[DFT-r2SCAN] InGaZnO4 (P2/m), Nb on Ga's site, Ga and Zn ordered in rows, charge +2: average Bader charge of 4 Zn atoms 3.4 Å from the defect center = 1.34 e, Bader charge of one In atom 3.7 Å from the defect center = 1.95 e
[DFT-r2SCAN] zincite (ZnO), H–vacancy complex (H_i–Vac_Zn), defect charge of -1: average Bader charge of 2 Zn atoms 3.4 Å from the defect center = 1.27 e, average Bader charge of 2 Zn atoms 3.6 Å from the defect center = 1.27 e